- Al5InGa2Sb4As4 [P1, No. 1]: HSE06 E_mix (ref. Al5Ga3Sb4As4 and Al5In3Sb4As4, both Cm) 5.286 meV/atom